Computed values

clean RuAl(110) surface, surface Ru atom (bonded to 6 Al and 4 Ru, and to Cl of the adsorbate; 0.1 Å above the adsorbate-free surface's top heavy atom; one of 3 alike) beside reacted GeCl4 (split into ClGe (on Ru) and 3 × Cl (on Al and Ru)), coverage 1.00 per nm² by RPBE ΔSCF on r2SCAN+rVV10 geometries (remark: its lab check passed, but had no case like this; other products may be lower) => ΔEB(Ru 3d5/2) relative to the substrate line 0.01 eV